According to r2SCAN meta-GGA, BaCuSi2O6 (I4/mmm) has a B_0 of 86 GPa.
At the r2SCAN meta-GGA level, Cu₆PtO₈ (P1̄, no. 2) shows a B_0 of 127 GPa.
According to r2SCAN meta-GGA, Ce₂ZrN₃ (P3̄m1, no. 164) has a B_0 of 164 GPa.
At the r2SCAN meta-GGA level, Sr₂TaN₃ (Cmcm, no. 63) shows a B_0 of 115 GPa.
According to r2SCAN meta-GGA, ErTa7O19 (P-6c2) has a B_0 of 202 GPa.
According to r2SCAN meta-GGA, LiBaAgSnS₄ (I4̄, no. 82) has a B_0 of 43 GPa.
According to r2SCAN meta-GGA, poitevinite (CuSO₄·H₂O) has a B_0 of 47 GPa.
According to r2SCAN meta-GGA, ZrAl2Si (Pmma) has a B_0 of 106 GPa.
According to r2SCAN meta-GGA, YMg₃BeB₁₅ (Pm, no. 6) has a B_0 of 156 GPa.
According to r2SCAN meta-GGA, Sr₂Pt₂Al (P3₁21, no. 152) has a B_0 of 68 GPa.
At the r2SCAN meta-GGA level, HfZnGaAl (Pmmm, no. 47) shows a B_0 of 118 GPa.
According to r²SCAN+U, MgMn₃Mo₄O₁₆ (C2/m, no. 12) has a B_0 of 60 GPa.